[rev-vdW-DF2] bare TiC(100), ordered monolayer of the amine C4H11N (R-NH2 → RNH2*, R = butyl), 3.57 molecules per nm², 1 per cell (remark: this kind of calculation missed its lab check): height of the monolayer's topmost atom above that of the uncoated surface, excluding hydrogen atoms = 4.8 Å